First-principles data

When tetragonal In₂SSi (No. 115) is calculated with LDA, the volume is 26.4 Å³ per atom.
When tetragonal AlMo₈Ni₃Rh₄ (No. 139) is calculated with r²SCAN, the density of states within about 0.4 eV of the Fermi energy is 0.824 states/eV per atom and the ΔH_mix relative to Mo₂RhAl (P4/mmm) and Mo₂RhNi (P4/mmm) is 12.99 meV/atom.